Computed values

* Al vacancy near the interface of Al0.5Ga0.5N strained in-plane to the GaN(0001) lattice, Al0.5Ga0.5N side, 1.6 Å from interface 1, adjacent GaN (0001) with Ga polarity, 4 N bonded site: hybrid DFT (HSE06) (remark: one site in one model; this method missed its lab check) trap energy ET − Ev in GaN band-edge reference, vertical transition 0 → -1 2.01 eV, reorganization energy in the final charge state, q = 0 → -1 0.65 eV, trap energy ET − Ev in GaN band-edge reference, vertical transition -1 → 0 0.82 eV, reorganization energy in the final charge state, q = -1 → 0 0.54 eV, offset ΔQ of the potential energy minima in the configuration coordinate diagram, 0/-1 2.0 amu^½ Å